Calculated properties

According to optB86b-vdW, YLF (lithium yttrium fluoride) has an elastic constant C33 of 163 GPa, an elastic constant C44 of 38.6 GPa and an elastic constant C66 of 22.4 GPa. In the lab, LiYF4 (I41/a) shows a C33 of 156 GPa (single crystal), a C44 of 40.9 GPa (tetragonal, single crystal, 298 K) and a C66 of 17.7 GPa (single crystal).
According to r²SCAN, monoclinic V-Rh-Pt compound VRhPt (C2/m) has a field gradient Vzz (Pt) of 5.56 ×10²¹ V/m² and a field gradient's asymmetry (Pt) of 0.55.
According to r²SCAN with spin–orbit coupling, valence-band holes in monoclinic sodium metastannate (C2/c) (remark: The holes are so heavy that they may hop rather than move in bands, which the calculation assumes) has a highest power factor over relaxation time (300 K) of 13 ×10¹⁰ W/(m K² s), a highest power factor over relaxation time (600 K) of 14 ×10¹⁰ W/(m K² s) and a highest power factor over relaxation time (900 K) of 15 ×10¹⁰ W/(m K² s).
According to r²SCAN, orthorhombic barium actinium manganese oxide Ba3AcMn2O8 (Amm2) has a magnon bandwidth of 111 meV, a spin wave stiffness of 140 meV Å² and an exchange stiffness of 1.9 pJ/m.
According to r²SCAN, the 197Au nuclear gamma resonance (NGR) spectrum of hexagonal Sc-Pd-Au-In compound Sc3Pd2AuIn3 (P-62m) has a quadrupole splitting (Au) of 2.40 mm/s, a field gradient Vzz (Au) of 22.7 ×10²¹ V/m² and a field gradient's asymmetry (Au) of 0.00.
According to r²SCAN, cubic scandium ruthenium germanide Sc4Ru7Ge6 (Im-3m) has a lowest plasmon of 20.22 eV.
According to r²SCAN with spin–orbit coupling, tetragonal Mn-Ga-Al compound Mn2GaAl (P4/mmm) has a magnetic anisotropy constant of -0.37 MJ/m³ and a magnetic anisotropy energy of -0.065 meV per magnetic atom.
According to r²SCAN+rVV10, rhombohedral Cs-Ag-Bi compound Cs3Ag3Bi2 (R-3m) has a calculated band gap of 1.32 eV.
According to r²SCAN with HSE06 band edges, Zr on Hf's site in rutile HfO2 (P42/mnm) (remark: further charges may be stable) has a zero phonon line (hole capture at charge -2) of 5.21 eV, a relaxation energy (hole capture at charge -2) of 1.09 eV, a mean phonon energy (hole capture at charge -2) of 53 meV, a lower bound on the Huang Rhys factor (hole capture at charge -2) of 20.5, a classical barrier to nonradiative capture (hole capture at charge -2) of 3.90 eV and an emission peak if radiative (hole capture at charge -2) of 4.12 eV.
At the HSE06 level, orthorhombic CeClF2 (Cmcm) shows a calculated least direct gap of 4.73 eV.
According to r²SCAN, orthorhombic Y-Ir-Ag compound Y3IrAg (Fmmm) has a field gradient Vzz (Ir) of 6.44 ×10²¹ V/m², a field gradient's asymmetry (Ir) of 0.79, a quadrupole coupling size (Ir) of 127 MHz and a highest NQR line (Ir) of 69.8 MHz.
At the r²SCAN with HSE06 band edges level, a vacancy on the Ca sublattice in orthorhombic Ca4(CN2)N2 (Pnma) (site 4c at 0.38 0.25 0.88) shows a unpaired electrons (charge +2) of 2, a unpaired electrons (charge +1) of 1 and a unpaired electrons (charge 0) of 2.
According to r²SCAN with HSE06 band edges, Gd on Zn's site in chalcopyrite ZnSnP2 (I-42d) (remark: 4f levels left out) has a transition level above valence band (+1/0) of 1.66 eV and a transition level below conduction band (+1/0) of 0.01 eV.
According to r²SCAN, tetragonal barium uranium sulfide BaU2S5 (I4/mcm) has an energy of formation of -2.02 eV/atom.
According to r²SCAN+rVV10 with HSE06 band edges, a F-on-O antisite defect in triclinic SbOF3 (P-1) (site 2i at 0.03 0.77 0.68, in equilibrium with the phases into which the crystal would decompose) has a formation energy with Fermi level in mid gap of 0.15 eV.
At the r²SCAN level, tetragonal lanthanum iridium gold arsenide La2Ir4AuAs3 (P-4m2) shows a field gradient Vzz (Au) of -0.59 ×10²¹ V/m² and a field gradient's asymmetry (Au) of 0.00.
At the r²SCAN level, monoclinic GeSi2O6 (C2/c) (at 300 K) shows a frequency below which heat is carried in 100 nm grains (50%) of 107 cm-1 and a frequency below which heat is carried in 100 nm grains (90%) of 301 cm-1.
At the r²SCAN shifted to the HSE06 gap level, orthorhombic sodium copper selenide NaCuSe2 (Pnnm) shows a refractive index at 589 nm of 3.32.
At the GW (G₀W₀@HSE06) level, tetragonal Cu9SbAs2S12 (I-42m) shows a calculated band gap of 0.82 eV.
At the r²SCAN level, tetragonal Sr-Au-Ga compound SrAu2Ga2 (I4/mmm) shows a quadrupole coupling size (Au) of 45.2 MHz and a highest NQR line (Au) of 22.6 MHz.
According to r²SCAN+rVV10, BaAuSb (I41md) has a quadrupole coupling size (Au) of 617 MHz and a highest NQR line (Au) of 309 MHz.
At the HSE06 with spin–orbit coupling level, holes in Cu2HgGeTe2S2 (Fmm2) shows a Seebeck coefficient at 600 K (doping 1e+18 per cm³) of 296 μV/K, a Seebeck coefficient at 600 K (doping 1e+19 per cm³) of 380 μV/K, a Seebeck coefficient at 600 K (doping 1e+20 per cm³) of 223 μV/K and a Seebeck coefficient at 600 K (doping 1e+21 per cm³) of 110 μV/K.
According to r²SCAN with spin–orbit coupling, tetragonal Fe-Co compound Fe4Co3 (I4/mmm) has a magnetic anisotropy constant of -0.029 MJ/m³ and a magnetic anisotropy energy of -0.0021 meV per magnetic atom.
At the r²SCAN+rVV10 with HSE06 band edges level, the rhombohedral Bi2GeTe4(0001)/monoclinic As2S3(010) heterointerface (remark: this method missed its lab check) shows a conduction offset (film less substrate) of -1.53 eV.